First-principles data

Al₃In₂P₄Sb [R3m], biaxially strained by +1% in the (112̄0) plane
functional: r2SCAN
cell volume per atom: 25 Å^3/atom

Cu₅Sc [F4̄3m]
functional: r2SCAN-L
cell volume per atom: 13 Å^3/atom

ordered In₀.₇₅Al₀.₂₅N [P4̄3m]
functional: GFN1-xTB (tight binding)
cell volume per atom: 16 Å^3/atom

GeInS₃ [C2/m], biaxially strained by -2% in the (001) plane
functional: LDA
cell volume per atom: 21 Å^3/atom